Task: estimate the HSEsol+SOC result for Zn3Ba2 [No. 164].
Answer: computed energy gap 0.0 eV

Task: estimate the TASK result for orthorhombic tridymite (silica) [No. 20] (+2% biaxial strain in the (100) plane, other dimensions held).
Answer: computed energy gap 8.5 eV
Experiment gives unstrained SiO2 (amorphous, fused silica) a band gap of 9.0 eV (298 K).

Task: estimate the LDA result for boron monoselenide [No. 166].
Answer: computed energy gap 1.6 eV

Q: What does HSEsol give for SnMg3Te4 [No. 166]?
A: The computed energy gap is 0.2 eV.

Task: estimate the v2-sregTM result for Pt5Al3 [Cmmm].
Answer: computed energy gap 0.0 eV

Q: What does r²SCAN give for MgBa2O3 [No. 164]?
A: The computed energy gap is 2.5 eV.

Q: What does HSE06 give for Al3CuNi2 [No. 65] (at 5 GPa)?
A: The computed energy gap is 0.0 eV.

Task: estimate the HSE06 result for NaRhS2 [P-3m1] (+1% uniaxial strain along [11-20]).
Answer: computed energy gap 2.1 eV